{"formula": "one H2 molecule on free-standing graphene with a six-atom hole (one ring) whose 6 rim atoms are replaced by N", "xc": "transition-state theory on HSE06-D3(BJ) on r2SCAN+rVV10 geometries", "remark": "not checked against measurements; the molecule can also react with the sheet; rough, by a factor of ten or more; no tunnelling", "log₁₀ of the per-pore translocation rate in s⁻¹ from gas at 25 °C and 1 bar": 5.3, "log₁₀ of the per-pore translocation rate in s⁻¹ from gas at 400 °C and 1 bar": 6.8}
{"formula": "one CH4 molecule on free-standing monolayer h-BN with a triangular nine-atom hole (six B and three N) whose 9 rim atoms each carry one H", "xc": "transition-state theory on HSE06-D3(BJ) on r2SCAN+rVV10 geometries", "remark": "not checked against measurements; rough, by a factor of ten or more; no tunnelling", "log₁₀ of the per-pore translocation rate in s⁻¹ from gas at 25 °C and 1 bar": 4.4, "log₁₀ of the per-pore translocation rate in s⁻¹ from gas at 400 °C and 1 bar": 5.8}